DFT results

We ran HSE06 on Y6TeO12 (R-3, rhombohedral) and found that its calculated E_gap is 4.76 eV.
When Mo3Zn3N (Fd-3m) is calculated with r2SCANh, the calculated E_gap is 0.00 eV.
We ran HSE06 on diaspore (AlO(OH)) (Pnma, orthorhombic) and found that its calculated E_gap is 7.63 eV.
When garnet-type Ca3Zn3Te2O12 is calculated with HSE06, the calculated E_gap is 4.29 eV.
We ran B3LYP on Mg31InGe16 (I-43m, cubic) and found that its calculated E_gap is 0.00 eV.
We ran HSE06 on CsAuSnTe3 (C2/m) and found that its calculated E_gap is 0.74 eV.
When Ca7PtSn16O32 (P1, triclinic) is calculated with HSE06, the calculated E_gap is 2.89 eV.
We ran r²SCAN on Ti5Si3C (P6_3/mcm, hexagonal) and found that its calculated E_gap is 0.00 eV.
We ran r2SCAN+rVV10 on Ba2BiSb2 (Immm, orthorhombic) and found that its calculated E_gap is 0.00 eV.
When Al3BC (P63cm) is calculated with HSEsol, the calculated E_gap is 0.99 eV.
When Ba4BiInO8 (Cmmm, orthorhombic) is calculated with HSE06, the calculated E_gap is 2.65 eV.
We ran LDA on La4B6O15 (C2/c) and found that its calculated E_gap is 4.66 eV.
When Ba3PdZn2 (C2/m, monoclinic) is calculated with r²SCAN, the calculated E_gap is 0.00 eV.
Measurements on RuTe2 (phase not stated) find a band gap of 0.25 eV. We ran DD-r2SCANH with spin-orbit coupling on marcasite-type RuTe2 and found that its calculated E_gap is 0.74 eV.
When Ge3As2P (C2/m, monoclinic) is calculated with DD-r2SCANH with spin-orbit coupling, the calculated E_gap is 1.52 eV.
We ran HSE06 on Ag2ZnGeSe4 (I-4, tetragonal) and found that its calculated E_gap is 1.28 eV.
We ran HSE06 on Ta2Pd3Se8 (Pbam, orthorhombic) and found that its calculated E_gap is 1.24 eV.
When YInSe3 (R3m) is calculated with DD-r2SCANH with spin-orbit coupling, the calculated E_gap is 1.67 eV.
We ran HSE06 on Tl6TeO6 (R-3, rhombohedral) and found that its calculated E_gap is 2.53 eV.
When LiCuAl2Te4 (I-42m) is calculated with optB86b-vdW, the calculated E_gap is 1.07 eV.
Measurements on SrTiO3 (Pm-3m) find a band gap of 3.2 eV (bulk). When cubic SrTiO3 (Pm-3m) is calculated with G0W0 with spin-orbit coupling, the calculated E_gap is 3.61 eV.
When LiCuSe2 (P2_1/c, monoclinic) is calculated with HSE06, the calculated E_gap is 1.34 eV.
When AgCuCdSnSe4 (I-4, tetragonal) is calculated with HSE06, the calculated E_gap is 0.60 eV.
We ran HSE06 on SrIn2Te2Se2 (Cccm, orthorhombic) and found that its calculated E_gap is 2.15 eV.